Crystal	Functional	Remark	Result	lab value
hexagonal Si$_{3}$N$_{4}$ (10-10) contacted by hexagonal C (0001)	r2SCAN+rVV10 with HSE06 band edges	this method failed a lab check: a barrier's change between two metals on one substrate	Φ$_{Bn}$ 3.49 eV; Φ$_{Bp}$ 2.31 eV	the interface of C with Si3N4: valence band offset = 2.7 eV (C's edge is the higher, film, C is epitaxial graphene on 6H-SiC, XPS)
α-FeSi2 on BP(001)	r2SCAN with HSE06 band edges	this method failed a lab check: a barrier's change between two contacts on one III–V crystal; this method failed a lab check: a barrier's change between two nitrides or other such compounds on Si or Ge	Φ$_{Bn}$ 1.34 eV; Φ$_{Bp}$ 0.603 eV	-
amorphous P0.5Zr0.5O1.37N0.59 on 4H-SiC	r2SCAN with hybrid band edges	a learned potential made the glass; this method failed a lab check: barrier for electrons	CBM of P$_{0.5}$Zr$_{0.5}$O$_{1.37}$N$_{0.59}$ relative to 4H-SiC 1.05 eV	-
tetragonal BaTe$_{2}$ (112) contacted by monoclinic TaS$_{3}$ (10-2)	r2SCAN+rVV10 with HSE06 band edges	this method failed a lab check: a barrier's change between two metals on one substrate	Φ$_{Bn}$ 1.04 eV; Φ$_{Bp}$ 0.0447 eV	-
4H SiC (0001)A contacted by rhombohedral Ti$_{5}$Al$_{2}$C$_{3}$ (0001)	r2SCAN+rVV10 with HSE06 band edges	this method failed a lab check: a barrier's change between two metals on one substrate	Φ$_{Bn}$ 1.73 eV; Φ$_{Bp}$ 1.41 eV	-
P-3m1 TiTe2(0001) on Fm-3m BaTe(100)	r2SCAN+rVV10 with HSE06 band edges	this method failed a lab check: a barrier's change between two metals on one substrate	Φ$_{Bn}$ 1.83 eV; Φ$_{Bp}$ 0.218 eV	-
rhombohedral InF$_{3}$ (10-11) contacted by cubic ScPt (110)	r2SCAN+rVV10 with HSE06 band edges	this method failed a lab check: a barrier's change between two metals on one substrate	Φ$_{Bn}$ 0.135 eV; Φ$_{Bp}$ 6.30 eV	-
rhombohedral AlF$_{3}$ (0001) contacted by D03 LaMg$_{3}$ (111)	r2SCAN+rVV10 with HSE06 band edges	this method failed a lab check: a barrier's change between two metals on one substrate	Φ$_{Bn}$ 2.36 eV; Φ$_{Bp}$ 8.38 eV	-